Computed values

At the transition-state theory on optB88-vdW//r2SCAN+rVV10 level, the reaction [C2H3O2]* + Ru(dmpd)2 → dmpd* + [C2H3O2]Ru(dmpd)* (Ru(dmpd)2 = bis(2,4-dimethylpentadienyl)ruthenium) at a full inhibitor layer of acetic acid (bound by AcOH → C2H3O2* + ½ H2; 7.6 per nm²) on bare ruthenium(0001) (1.57 nm² cell, gas at 10 Pa) (remark: not checked against measurements; a surface atom is drawn up, over an unknown barrier; from a constrained structure, not a true saddle; its electronic state is in doubt; with estimated vibrations) shows a log10 of the rate constant of the reaction from the adsorbed state in s⁻¹ (250 °C) of -62.8.